DFT results

At the r²SCAN+U+rVV10 level, tetragonal rubidium manganese bromide (Rb2MnBr4) (space group I4/mmm, #139) shows a conduction-band effective mass of 0.50 m0.

According to at 0 K, r²SCAN, orthorhombic vanadium dioxyfluoride (space group Pna2_1, #33) has a max. clamped EO coefficient rij of 14.76 pm/V, a max. n³r^S/ε (ε parallel to the field) of 15.17 pm/V and a clamped n³r along the optimal direction of 120.7 pm/V.

According to r²SCAN, with a core hole, hexagonal LaIrSn intermetallic (space group P-62m, #189) (element: Ir) has a mean EB(Ir 4f7/2) with the core hole included of 59.47 eV and a range of Ir 4f7/2 core-level binding energies across sites of 0.41 eV.

According to r²SCAN+rVV10, hexagonal yttrium gallium silicide (YGaSi) (space group P-6m2, #187) has a density ρ of 5.33 g/cc, an energy above the convex hull of competing phases of 27 meV/atom, a crystal binding energy relative to isolated atoms of 4.79 eV atom⁻¹ and a density of states at the Fermi energy of 0.17 per eV per atom.

At the r²SCAN+rVV10 level, In3P2SI (space group Pmn21) shows an electron DOS mass of 0.17 m0, an electron effective mass in the lightest direction of 0.14 m0, an electron effective mass in the heaviest direction of 0.24 m0, a splitting between the lowest and next conduction bands at the conduction band minimum of 0.48 eV, a DOS effective mass md* for holes of 1.69 m0 and a hole effective mass in the lightest direction of 0.35 m0.

According to r2SCAN, orthorhombic sodium dysprosium titanium oxide (NaDyTi2O6) (space group Pmc2_1, #26) has a r2SCAN electronic dielectric constant of 5.28.

At the r²SCAN+rVV10 level, tetragonal mercury cadmium selenide (Hg2CdSe) (space group P4/mmm, #123) shows an α_sol (flat surface) of 46 %, a −Re(ε)/Im(ε) at a wavelength of 633 nm of 0.50 and a reflectivity at 633 nm of 57 %.

At the the learned potential PET-OMATPES (at r²SCAN+rVV10's structures) level, orthorhombic cobalt niobium telluride (CoNbTe2) (space group Cmce, #64) shows a ML-potential formation energy E_form of -0.379 eV atom⁻¹, an energy in excess of the mixture or the other attempt from a machine-learned interatomic potential of 25 meV/atom and a ML-potential pressure P at the DFT lattice parameters of 1.5 GPa.

According to r2SCAN, KPtP (space group P-6m2) has a volume per atom of 23.9 Å³ per atom.

According to r2SCAN, K2UTiO6 (space group C2/m) has a calculated band gap of 2.19 eV.

According to r²SCAN+rVV10, PdSi5P4 (space group I-4) has a magnetic moment per atom of 0.00 μ_B/atom.

At the HSE06 level, orthorhombic lutetium aluminum fluoride (LuAlF6) (space group Pca2_1, #29) shows a calculated Eg^dir of 8.70 eV.